Simulation summary

PBEsol (partly with r²SCAN force constants) + T-matrix and Boltzmann transport gives Li on C's site in C (space group Fd-3m) (charge +1, 2 unpaired electrons, Li relaxed off the site, no free-carrier scattering, 1e20 defects/cm³) (remark: the same calculation in r2SCAN missed its lab check on dopants that give free carriers; leaves out scattering by the defect's spin or reorientation; from a small supercell, whose images affect the defect strongly; rough, as a distortion around the defect is nearly unstable) a mean phonon relaxation rate due to defect scattering at 4 THz of 0.80 ns⁻¹, a mean phonon relaxation rate due to defect scattering at 6 THz of 5.4 ns⁻¹, a mean phonon relaxation rate due to defect scattering at 8 THz of 27 ns⁻¹, a mean phonon relaxation rate due to defect scattering at 12 THz of 250 ns⁻¹, a mean phonon relaxation rate due to defect scattering at 16 THz of 150 ns⁻¹ and a mean phonon relaxation rate due to defect scattering at 24 THz of 110 ns⁻¹. r²SCAN + T-matrix and Boltzmann transport gives interstitial C (C_i) in wurtzite aluminum nitride (space group P6_3mc, no. 186) (defects of charge +2 at 1 × 10²⁰ cm⁻³, no scattering by free electrons or holes) (remark: this method missed its lab check on dopants that give free carriers; the defect's scattering is probably a little low) a mean phonon relaxation rate due to defect scattering at 2 THz of 3.1 ns⁻¹, a mean phonon relaxation rate due to defect scattering at 3 THz of 39 ns⁻¹, a mean phonon relaxation rate due to defect scattering at 4 THz of 260 ns⁻¹, a mean phonon relaxation rate due to defect scattering at 6 THz of 190 ns⁻¹, a mean phonon relaxation rate due to defect scattering at 8 THz of 160 ns⁻¹ and a mean phonon relaxation rate due to defect scattering at 12 THz of 140 ns⁻¹. PBEsol (partly with r²SCAN force constants) + T-matrix and Boltzmann transport gives an As substitutional on Al (AsAl) in α-aluminium oxide (space group R-3c, no. 167) (neutral defects at 1e20 cm⁻³) (remark: the same calculation in r2SCAN missed its lab check) a mean phonon relaxation rate due to defect scattering at 2 THz of 0.81 ns⁻¹, a mean phonon relaxation rate due to defect scattering at 3 THz of 6.2 ns⁻¹, a mean phonon relaxation rate due to defect scattering at 4 THz of 54 ns⁻¹, a mean phonon relaxation rate due to defect scattering at 6 THz of 150 ns⁻¹, a mean phonon relaxation rate due to defect scattering at 8 THz of 130 ns⁻¹ and a mean phonon relaxation rate due to defect scattering at 12 THz of 130 ns⁻¹. PBEsol (partly with r²SCAN force constants) + T-matrix and Boltzmann transport predicts that Sn on C's site in 3C-SiC (space group F-43m) (neutral, 1e20 defects/cm³) (remark: the same calculation in r2SCAN missed its lab check) has a mean phonon relaxation rate due to defect scattering at 2 THz of 2.4 ns⁻¹, a mean phonon relaxation rate due to defect scattering at 3 THz of 67 ns⁻¹, a mean phonon relaxation rate due to defect scattering at 4 THz of 450 ns⁻¹, a mean phonon relaxation rate due to defect scattering at 6 THz of 62 ns⁻¹, a mean phonon relaxation rate due to defect scattering at 8 THz of 140 ns⁻¹ and a mean phonon relaxation rate due to defect scattering at 12 THz of 120 ns⁻¹. r²SCAN + T-matrix and Boltzmann transport gives Na on Mg's site in MgO (space group Fm-3m) (charge -1, no free-carrier scattering, 1e20 defects/cm³) (remark: this method missed its lab check on dopants that give free carriers; the defect's scattering is probably a little low) a mean phonon relaxation rate due to defect scattering at 2 THz of 0.051 ns⁻¹, a mean phonon relaxation rate due to defect scattering at 3 THz of 0.29 ns⁻¹, a mean phonon relaxation rate due to defect scattering at 4 THz of 0.95 ns⁻¹, a mean phonon relaxation rate due to defect scattering at 6 THz of 5.1 ns⁻¹, a mean phonon relaxation rate due to defect scattering at 8 THz of 36 ns⁻¹ and a mean phonon relaxation rate due to defect scattering at 12 THz of 81 ns⁻¹. PBEsol (partly with r²SCAN force constants) + T-matrix and Boltzmann transport gives a N substitutional on O (NO) in beta-gallia (space group C2/m, no. 12) (neutral defect with 1 unpaired electron on the three-coordinate oxygen site (two bonds to tetrahedral gallium), at 1×10²⁰ cm⁻³) (remark: the same calculation in r2SCAN missed its lab check; leaves out scattering by the defect's spin or reorientation; the longest shear waves are probably too slow) a mean phonon relaxation rate due to defect scattering at 1 THz of 0.042 ns⁻¹. r²SCAN + T-matrix and Boltzmann transport predicts that a Fe substitutional on Ga (FeGa) in zinc-blende gallium(III) arsenide (space group F-43m, no. 216) (charge state 0, 5 unpaired spins, defect concentration 1e20 cm⁻³) (remark: this method missed its lab check; leaves out scattering by the defect's spin or reorientation; the change in the bonds probably reaches beyond the atoms calculated) has a mean phonon relaxation rate due to defect scattering at 0.5 THz of 0.015 ns⁻¹, a mean phonon relaxation rate due to defect scattering at 1 THz of 0.28 ns⁻¹, a mean phonon relaxation rate due to defect scattering at 1.5 THz of 1.8 ns⁻¹, a mean phonon relaxation rate due to defect scattering at 2 THz of 8.3 ns⁻¹, a mean phonon relaxation rate due to defect scattering at 3 THz of 16 ns⁻¹ and a mean phonon relaxation rate due to defect scattering at 4 THz of 2.8 ns⁻¹. PBEsol (partly with r²SCAN force constants) + T-matrix and Boltzmann transport predicts that a Pb substitutional on Si (PbSi) in zinc-blende Ge0.5Si0.5 (space group F-43m, no. 216) (ordered structure, neutral charge state, defect concentration 1×10²⁰ cm⁻³) (remark: the same calculation in r2SCAN missed its lab check; the real, disordered material conducts heat much less well) has a mean phonon relaxation rate due to defect scattering at 0.5 THz of 0.094 ns⁻¹, a mean phonon relaxation rate due to defect scattering at 1 THz of 3.8 ns⁻¹, a mean phonon relaxation rate due to defect scattering at 1.5 THz of 400 ns⁻¹, a mean phonon relaxation rate due to defect scattering at 2 THz of 34 ns⁻¹, a mean phonon relaxation rate due to defect scattering at 3 THz of 47 ns⁻¹ and a mean phonon relaxation rate due to defect scattering at 4 THz of 52 ns⁻¹. r²SCAN + T-matrix and Boltzmann transport predicts that Ni on Zn's site in wurtzite ZnO (space group P63mc) (charge +1, 3 unpaired electrons, no free-carrier scattering, 1e20 defects/cm³) (remark: this method missed its lab check on dopants that give free carriers; the defect's scattering is probably a little low; leaves out scattering by the defect's spin or reorientation; the longest shear waves are probably too slow) has a mean phonon relaxation rate due to defect scattering at 0.5 THz of 0.0078 ns⁻¹ and a mean phonon relaxation rate due to defect scattering at 1 THz of 0.10 ns⁻¹. PBEsol (partly with r²SCAN force constants) + T-matrix and Boltzmann transport gives interstitial Zn in BN (space group F-43m) (charge +2, no free-carrier scattering, 1e20 defects/cm³) (remark: the same calculation in r2SCAN missed its lab check on dopants that give free carriers; the defect's scattering is probably a little low; from a small supercell, whose images affect the defect strongly) a mean phonon relaxation rate due to defect scattering at 3 THz of 1.6 ns⁻¹, a mean phonon relaxation rate due to defect scattering at 4 THz of 15 ns⁻¹, a mean phonon relaxation rate due to defect scattering at 6 THz of 180 ns⁻¹, a mean phonon relaxation rate due to defect scattering at 8 THz of 180 ns⁻¹, a mean phonon relaxation rate due to defect scattering at 12 THz of 110 ns⁻¹ and a mean phonon relaxation rate due to defect scattering at 16 THz of 190 ns⁻¹. r²SCAN + T-matrix and Boltzmann transport predicts that Er on In's site in zinc-blende InP (space group F-43m) (neutral, 1e20 defects/cm³) (remark: this method missed its lab check) has a mean phonon relaxation rate due to defect scattering at 0.5 THz of 0.099 ns⁻¹, a mean phonon relaxation rate due to defect scattering at 1 THz of 2.9 ns⁻¹, a mean phonon relaxation rate due to defect scattering at 1.5 THz of 59 ns⁻¹, a mean phonon relaxation rate due to defect scattering at 2 THz of 43 ns⁻¹ and a mean phonon relaxation rate due to defect scattering at 3 THz of 19 ns⁻¹.